First-principles data

Cs2PbSnCl6 (Fm-3m)
functional: PBE0@PBE
computed electronic band gap: 2.62 eV

chalcopyrite copper indium diselenide, (110) surface plane, 8.2 Å film
functional: DFT-LDA
γ_surf: 0.55 J/m^2